Simulation summary

At the PBEsol level, ZrW<sub>2</sub>MoN<sub>4</sub> (P2/m, monoclinic) ((001) biaxial strain, ε = -2%) shows a first-shell Zr bond distance (max.) of 2.236 angstrom and a strain perpendicular to the (001) plane of 1.015 %. According to HSE06@PBE, Li<sub>2</sub>TaNbO<sub>6</sub> (R-3, rhombohedral) (at a pressure of 5 GPa) has a theoretical bandgap energy of 4.84 eV.